Calculated properties

bare Si(100), with buckled dimers (p(2×2)), C atom (bonded to 3 H and C; one of 3 alike) of intact adsorbed tBuNH2, coverage 0.85 per nm² by PBEsol ΔSCF on r2SCAN+rVV10 geometries (remark: not checked against measurements) => core-level C 1s binding-energy shift (relative to C bonded to 3 H and C in gaseous tBuNH2) -0.19 eV
In-Ga-Zn oxide (amorphous, 4:1:1 metal atomic ratio), O atom (neighbours Ga at 1.88 Å (which has 4 O), In at 2.10 Å (5 O), In at 2.11 Å (4 O); 2.62 Å from the defect) at an O vacancy (charge 0; the missing O was bonded to 4 In; nearest metals In at 1.7 Å, In at 1.9 Å, In at 2.4 Å, In at 2.7 Å and In at 3.5 Å) by r2SCAN (remark: such values missed their lab check; a learned potential made the glass) => quadrupole coupling C_Q of ¹⁷O 2.45 MHz, field-gradient asymmetry η 0.27